At the r²SCAN + SOC level, hole carriers in Mo3Se2Te6W [#187] (remark: The undoped crystal's own electrons and holes change the coefficient by 10 μV/K or more up to 10¹⁹ per cm³ at 600 K and up to 10²⁰ at 900 K, and the second set's often at heavier doping and lower temperature too. Those values, of which some even have their sign reversed, hang on the gap, and on giving electrons and holes the same relaxation time. r2SCAN usually makes a gap too narrow) shows a peak relaxation-time-normalized power factor at room temperature of 6.8 ×10¹⁰ W/(m K² s), a peak relaxation-time-normalized power factor at 600 K of 15 ×10¹⁰ W/(m K² s) and a peak relaxation-time-normalized power factor at 900 K of 29 ×10¹⁰ W/(m K² s).
According to HSE06 + SOC, hole carriers in Al5C3N [#194] has a peak relaxation-time-normalized power factor at room temperature of 11 ×10¹⁰ W/(m K² s), a peak relaxation-time-normalized power factor at 600 K of 36 ×10¹⁰ W/(m K² s) and a peak relaxation-time-normalized power factor at 900 K of 59 ×10¹⁰ W/(m K² s).